DFT results

DFT (r2SCAN) run on Ga9Fe2Ca (No. 191) finished: maximum integrated spin magnetization within an atomic sphere = 1.20 μB
r²SCAN+rVV10 run on Ac3SiSe2 (No. 71) finished: plasma energy ħω_p = 3.41 eV, Fermi velocity v_F (rms) = 6.83 ×10⁵ m/s, product of electrical resistivity ρ and carrier mean free path λ = 29.5 ×10⁻¹⁶ Ω m², minimum plasma energy ħω_p = 3.12 eV, ω_p,max = 3.64 eV, best-axis ρλ = 26.9 ×10⁻¹⁶ Ω m²
r²SCAN+rVV10 run on La4SnTe2Se (P2/m) finished: CIE 1976 lightness = 63, a* value = -2, color parameter b* = 5, C*_ab = 5
r²SCAN+U+rVV10 run on InMnLiI4 (No. 11) finished: convex hull distance ΔE_hull = 69 meV atom⁻¹, ρ_calc = 4.46 g/cm3, energy of formation including the spin-orbit interaction = -0.816 eV per atom
r²SCAN + SOC run on C26H26F2O2Ti (No. 5) finished: SOC-induced valence-band spin splitting = 0.00 meV, spin splitting of the conduction band = 0.00 meV
DFT (r2SCAN) run on InCu5 (No. 65) finished: NN Cu–Cu separation = 2.50 Å, d_NN(Cu–In) = 2.68 Å
r²SCAN+rVV10 shifted to the HSE06 gap run on CdPb2Br6 (No. 147) finished: absorption threshold for vertical transitions at α = 1 μm⁻¹ = 4.00 eV, calculated absorption threshold measured from the band-gap energy = 0.06 eV, absorption threshold for vertical transitions at α = 10 μm⁻¹ = 4.48 eV, α_direct at λ = 589 nm = 0.00 per μm, ideal PCE at 0.5 μm absorber thickness (direct transitions only) = 0.0 %
hybrid DFT (HSE06) run on Zn2GdPrAs2O2 (No. 99) (remark: 4f levels left out) finished: calculated smallest valence-to-conduction band separation at the same k-point = 1.67 eV